Crystal	Symmetry	Method	B0 [GPa]
MgSc₂In	P4/mmm	DFT (PBEsol)	64
SrCaSb	I4/mmm	MACE-MPA-0+D3(BJ) (machine-learned potential)	35
ScTiCo₄	F4̄3m	DFT (PBEsol)	204
Li₂IrSb	F4̄3m	SevenNet-0 (machine-learned potential)	98
TaNb₂W₂Mo	Amm2	PET-OMAD-S (machine-learned potential)	215
MgAuZn	Pm	PET-MAD-S 1.6 (machine-learned potential)	83
CdZn₄S₃Se₂	R3m	DFT (PBEsol)	68
Ag₂MgGeS₂Se₂	Fmm2	PET-OMAD-S (machine-learned potential)	57